Simulation summary

crystal  space group  case  functional  remark  result
the gas-phase abstraction Pt(acac)2 + O → Pt(CH3C(O)CHC(CH2)O)(acac) + OH  -  acac: acetylacetonate  ωB97X-D3(BJ)  -  C-H distance (reacting bond in the first reactant) 1.10 Å; C-H Mayer bond order (reacting bond in the first reactant) 0.96; Hirshfeld charge on the Pt in the first reactant 0.34 e; Hirshfeld charge on the C at the reaction site in the first reactant -0.11 e
transition state of the gas-phase protolysis Ti(CH3)2Cp2 + CH3OH → Ti(CH3O)(CH3)Cp2 + CH4  -  singlet path  ωB97X-D3(BJ)  -  Ti-C distance (breaking bond) 2.60 Å; Ti-C Mayer bond order (breaking bond) 0.60; H-O distance (breaking bond) 1.13 Å; H-O Mayer bond order (breaking bond) 0.50; Ti-O distance (forming bond) 2.22 Å; Ti-O Mayer bond order (forming bond) 0.45
adsorbate-free (100) surface of Si<sub>0.5</sub>Ge<sub>0.5</sub> with p(2×2)-ordered tilted dimers  -  surface Si atom (bonded to 2 Si and Ge, and to C of the adsorbate; 0.4 Å below the adsorbate-free surface's top heavy atom) beside reacted Pt(MeCp)Me3 (split into C8H13Pt (on Ge and Si) and CH3 (on Si)), coverage 0.82 per nm²  r2SCAN+rVV10  one random arrangement of the alloy; other products may be lower  bond length Si-Si 2.36 Å; bond length Si-Ge 2.52 Å; bond length Si-C (to the adsorbate) 1.90 Å
[Fe(C<sub>7</sub>H<sub>5</sub>O<sub>2</sub>)(H<sub>2</sub>O)<sub>5</sub>]²⁺ in aqueous solution  -  octahedral, sextet, ligand bound by 1 carboxyl O; ligand, in any protonation state: benzoate  B3LYP-D4/C-PCM with no outer waters  -  highest harmonic wavenumber 3799 cm-1
a free-standing (10-10) film of 6 cation layers cut from wurtzite (P63mc) GaN  -  2×1 cell, bare, doped with 1 Sc for Ga per 33 Å² cell, dopants in the middle layers  r2SCAN+rVV10  not checked against measurements  mean effective coordination number of Sc 4.0; mean bond length of Sc 2.066 Å; mean Bader charge of Sc 1.90 e; mean change in the bond vectors far from the dopants 0.01 Å
Sb-doped 2H-WSe<sub>2</sub> (P63/mmc) with 1% of Se sites substituted (3.2×10²⁰ cm⁻³)  -  bulk layered crystal, periodic array of neutral dopants, at the undoped r2SCAN+rVV10 lattice, no spin-orbit coupling  TASK on r2SCAN+rVV10 geometries  the same calculation in HSE06 missed its lab check  optical effective mass along c (undoped host with as many holes in rigid bands) 0.917 m_e; optical effective mass perpendicular to c (undoped host with as many holes in rigid bands) 0.777 m_e
wurtzite AlN  P63mc  Hf on Al's site next to interstitial N, in its lowest form at each charge  DFT (r2SCAN)  not checked against measurements  lowest principal value of the elastic dipole (positive if it expands the crystal) (charge 0) 12.0 eV; middle principal value of the elastic dipole (positive if it expands the crystal) (charge 0) 28.1 eV; highest principal value of the elastic dipole (positive if it expands the crystal) (charge 0) 29.0 eV
substitutional beryllium on an tantalum site in a-Ru<sub>37</sub>Ta<sub>37</sub>N<sub>26</sub>  -  mean over sites  RPBE on r2SCAN geometries  not checked against measurements; a learned potential made the glass; only 2 sites gave a value  substitution energy (against bulk Be and bulk Ta) 1.54 eV
the second transition state in the aqueous cleavage of the Si-O bond of Si(CH3)(OH)2-OSiH3 (a cluster model of a low-k organosilicate) by water  -  6 further explicit waters, in pure water, associative path; at this point: Si-O breaks  B3LYP-D4/C-PCM  -  Si-O distance (bond to the leaving group) 2.277 Å; magnitude of the imaginary frequency 172 cm-1
rutile TiO<sub>2</sub>  #136  substitutional Al impurity at the Ti site paired with a substitutional Ga impurity at the Ti site, charge -1, spin 1/2, about C1 symmetry, nucleus: Ti with 6 O at 1.88 to 2.01 Å, 4.52 Å from the atom with the most spin  hybrid DFT (HSE06)  this charge is never the stable one  isotropic ⁴⁷Ti hyperfine coupling a -0.29 MHz; axial ⁴⁷Ti hyperfine coupling b (A∥ = a + 2b) -0.16 MHz; quadrupole coupling eQVzz/h of ⁴⁷Ti -21.0 MHz; field-gradient asymmetry η 0.37; net spin on the atom (in its Voronoi cell) 0.000 electrons
amorphous 2:1:2 indium-gallium-zinc oxide  -  In atom (bonded to 5 O; 3.93 Å from the defect) at an O vacancy holding one H (charge -1; as H on metal; the missing O was bonded to 1 In, 1 Ga and 1 Zn; nearest metals Ga at 1.5 Å, Zn at 1.9 Å, In at 2.0 Å, Zn at 3.4 Å and Zn at 3.7 Å)  DFT (r2SCAN)  not checked against measurements; a learned potential made the glass; it may ionize in a larger cell; metals trap two of the electrons, and in HSE06 such forms are almost never as stable as charge +1; without the cell's charged background, about 0.2 eV higher per unit of positive charge; with the core hole its sign may differ  initial-state In 1s binding-energy shift (relative to its element's mean in the defect-free film) 0.49 eV; initial-state In 1s binding-energy shift (relative to the same atom without the defect) -0.01 eV
Ge-I  -  substitutional C dopant paired with a substitutional S dopant, at the measured lattice, charge +1, C3v symmetry, local vibrational mode: the highest of 2, 2-fold degenerate  hybrid DFT (HSE06)  -  harmonic wavenumber (64-site cell, one k-point) 645 cm-1
C-type (bixbyite) In<sub>2</sub>O<sub>3</sub>(111) without adsorbates  -  O atom (in HO2; bonded to H and O, and to In of the surface) of reacted H2O2 (split into HO2 (on In) and H (on O)), coverage 0.56 per nm²  r2SCAN ΔSCF on r2SCAN+rVV10 geometries  other products may be lower  initial-state part of the O 1s shift (relative to the substrate's own line) 2.94 eV
*Al(CH<sub>2</sub>CHCH<sub>2</sub>)(CH<sub>3</sub>) → *Al(CH<sub>2</sub>CHCH<sub>2</sub>) + *CH<sub>3</sub> on the Al-terminated (100) facet of NiAl  -  -  harmonic transition-state theory on RPBE//rev-vdW-DF2  -  log10 of the forward rate constant in s⁻¹ (200 °C) 6.9; log10 of the forward rate constant in s⁻¹ (300 °C) 7.8; log10 of the forward rate constant in s⁻¹ (400 °C) 8.4; log10 of the backward rate constant in s⁻¹ (300 °C, per site at unit coverages) 5.8
wurtzite GaN  P63mc  Ge on Ga's site next to Zn on Ga's site, charge 0  DFT (r2SCAN)  -  Bader charge of N (one atom 3.4 Å from the defect's centre) -1.60 e; Bader charge of Ga (one atom 3.5 Å from the defect's centre) 1.62 e; Bader charge of Ga (mean over 2 atoms 4.2 Å from the defect's centre) 1.62 e; Bader charge of Ga (one atom 4.8 Å from the defect's centre) 1.62 e
inward diffusion of N at the stepped Rh(211) surface  -  1.4 N atoms/nm², from its most stable site on the surface to that up to 2.15 Å deep  rev-vdW-DF2  this method missed its lab check  overall barrier (without zero-point energy) 1.56 eV; zero-point correction to the barrier -0.01 eV; rate prefactor (300 °C) 7.2e+12 s⁻¹